First-principles data

We ran rev-vdW-DF2//r2SCAN+rVV10 on the etch step (*N)2(*NH)SiBr + HF(g) + H2O(g) → (*N)2SiBrF···*NH2 + H2O(g) (HF adding across the Si-N back bond (to *NH), with H2O as the proton's relay) on β-Si$_{3}$N$_{4}$(0001) with 6.0 × 10¹⁴ NH$_{2}$/cm² and 6.0 × 10¹⁴ NH/cm² (supercell cross-section 1.50 nm²) (remark: not checked against measurements; a proton is already shared or passed in the adsorbed state) and found that its E$_{coads}$ (both molecules before reaction, negative when bound) is -1.41 eV.
We ran RPBE//rev-vdW-DF2 on an OH overlayer on the Al/Cu-terminated θ-CuAl$_{2}$(101) surface (cell cross-section 1.41 nm^2) (remark: not checked against measurements; the surface itself rearranges; at best metastable in rev-vdW-DF2; lies above a mixture of thinner and denser layers in rev-vdW-DF2; may be far too high, as forms that rebuild the surface were set aside) and found that its E$_{form}$ per adsorbate (mean, 10.7 nm⁻², reference states H$_{2}$O(g), H$_{2}$(g)) is -0.81 eV and its E$_{form}$ per adsorbate (mean, 11.4 nm⁻², reference states H$_{2}$O(g), H$_{2}$(g)) is -0.78 eV.
We ran r2SCAN ΔSCF on r2SCAN+rVV10 geometries on a C atom (bonded to 3 H and C; one of 3 alike) of intact adsorbed dicobalt hexacarbonyl tert-butylacetylene on clean cubic TaN(100) in a distorted geometry (adsorbed at an areal density of 0.65/nm²) (remark: its lab check passed, but had no case like this; the thin slab distorts; the surface is metastable, as it has a lower form; a lower magnetic state wasn't used; partly dissociated, with a bond stretched by over 18%; the slab is probably too thin, so it may be 0.4 eV off; the hole is probably overscreened in this small cell; a charge-transfer final state, so the main line may lie higher) and found that its C 1s binding energy (referenced to the Fermi level, calibrated to one measured line) is 284.68 eV.
We ran ωB97X-D3(BJ) on gaseous Ir(CH3CH(CH3)O)(cod) (cod: 1,5-cyclooctadiene) and found that its electric dipole magnitude is 2.32 D.
We ran r2SCAN meta-GGA on an O atom (bonded to 1 In, 1 Ga and 2 Zn; 3.85 Å from the defect) at interstitial H (charge -1; as H on metal; nearest metals Ga at 1.8 Å, Zn at 1.8 Å, Zn at 2.8 Å, In at 2.9 Å and Ga at 3.1 Å) in amorphous InGaZnO_x (In/Ga/Zn molar ratio 1/3/2) (remark: not checked against measurements; a learned potential made the glass; usually not the lowest form at this charge; without the cell's charged background, about 0.2 eV higher per unit of positive charge; with the core hole its sign may differ) and found that its initial-state contribution to the O 1s binding energy shift from the average over O atoms in the defect-free film is 0.21 eV and its O 1s BE shift (initial state only, same atom, defective minus pristine) is -0.39 eV.
We ran DLPNO-CCSD(T)/CBS//B3LYP-D4 plus ωB97M-V/SMD solvation on aqueous-phase scission of the indium–phosphorus bond in In(OH)$_{2}$(H$_{2}$O)-PH$_{2}$ (a molecular model for InP) by the OH⁻ ion (1 explicit waters beyond the reactants, c(etchant) = 1 mol/L, hydrolysis) (remark: this method missed its lab check; includes the metal's uptake of water; the metal may hold too few waters; with so few waters the separated reactants lie too high, so the etchant seems too reactive) and found that its Gibbs free energy of the reactant complex relative to the separated reactants at 25 °C is -56.8 kJ mol⁻¹, its G(TS1) − G(separated reactants) for In–P scission at 25 °C is 49.7 kJ mol⁻¹, its ΔG$_{INT}$ relative to infinitely separated reactants (bond cleaved, no new group besides water bound to the metal), 25 °C is 36.5 kJ mol⁻¹, its ΔG‡(TS2, H transfer) measured from the separated reactants at 25 °C is 41.0 kJ mol⁻¹ and its Gibbs energy ΔG of the post-reactive complex relative to the reactants at infinite separation (25 °C) is -31.0 kJ mol⁻¹.
When an In atom (bonded to 5 O; to 6 O without the defect; 2.41 Å from the defect) at an O vacancy (charge +2; the missing O was bonded to 2 In and 1 Ga; nearest metals Ga at 2.4 Å, In at 2.4 Å, In at 2.4 Å, Zn at 3.0 Å and In at 3.6 Å) in amorphous In-Ga-Zn oxide (In:Ga:Zn = 1:2:1) is calculated with HSE06 on r2SCAN geometries (remark: such values missed their lab check, which had only other elements; a learned potential made the glass), the ¹¹⁵In NMR quadrupolar coupling parameter C_Q is 102 MHz.
When a Ga atom (bonded to 5 O; 3.19 Å from the defect) at an O vacancy (charge +2; the missing O was bonded to 4 Ga; nearest metals Ga at 2.0 Å, Ga at 2.1 Å, Ga at 2.5 Å, Ga at 2.7 Å and Ga at 3.1 Å) in amorphous Ga2O3 is calculated with r2SCAN meta-GGA (remark: not checked against measurements; a learned potential made the glass; without the cell's charged background, about 0.2 eV higher per unit of positive charge; with the core hole its sign may differ), the initial-state contribution to the Ga 1s binding energy shift from the average over Ga atoms in the defect-free film is 0.11 eV and the Ga 1s BE shift (initial state only, same atom, defective minus pristine) is 0.10 eV.